Computed values

According to N12, Br substituting for Se (site 1 of 2) in La5AlSe8 in I-4 (1 in 16) has a substitution energy E$_{sub}$ of 0.47 eV.
According to r2SCAN meta-GGA, the (010) surface of Ba2GeBi2 in C2/m (9.2 Å film) has a nearest-neighbor distance averaged over all atoms of 2.988 Å, a height difference between the highest and lowest nuclei in the film of 7.155 Å and a minimum nearest-neighbour distance of 2.656 Å.
According to DFT (PBEsol), the (100) tetragonal Li$_2$AcBS$_4$ surface in I-42m (15.8 Å thick layer) has an ionization potential of 5.99 eV.
According to optPBE-vdW, the (010) monoclinic Ti$_4$TaMn surface in C2/m (8.9 Å thick layer) (remark: doubtful: it includes the strain energy of another functional's geometry) has a surface energy σ of 2.05 J/m^2.
According to HSE06 hybrid DFT, Au incorporated on the Cu sublattice (Au$_{Cu}$) (next to 4 Ag and 8 Al) in orthorhombic AgCu$_3$Al$_{12}$ in Fmmm (1 out of 6) has an electronic DOS in a window of about ±0.4 eV centered on the Fermi energy of 0.252 states/eV per atom.
According to PET-MAD-S 1.6 (machine-learned potential), Nb incorporated on the Hf sublattice (Nb$_{Hf}$) in trigonal HfNiCuIn in P-3m1 (1 out of 8) has a substitution energy E$_{sub}$ of 0.96 eV.
According to M05-2X, tetragonal ordered Zn$_2$S$_{0.5}$Se$_{0.5}$Po in I-42m has a calculated bandgap energy of 3.36 eV.
At the r2SCAN+SOC level, Sn incorporated on the Bi sublattice (Sn$_{Bi}$) in a sheet of CuZnBi (1 out of 8) (remark: doubtful) shows an electronic DOS in a window of about ±0.4 eV centered on the Fermi energy of 0.295 states/eV per atom.
According to DFT (PBEsol), the (010) surface of La6AgIn5 in Cmmm (8.2 Å film) has a surface energy σ of 0.86 J/m^2.
At the r2SCAN+D3(BJ) level, a neutral missing Se atom (v$_{Se}$) (site 4 of 4) in trigonal HfPt$_4$S$_2$Se$_8$ in P-3m1 (calculated in a cell of 45 atoms) shows a mean outward NN displacement Δr around the defect of -0.014 Å and a maximum host-atom displacement of 0.149 Å.
At the DFT (PBEsol) level, monoclinic CuAgHfP$_2$ in Cm shows an average volume per atom of 16.5 Å³/atom.
At the r2SCAN+SOC level, monoclinic Ag$_2$Zn$_3$Ga$_2$ in C2/m (remark: doubtful: it includes the strain energy of another functional's geometry) shows a heat of formation of 0.05 eV per atom.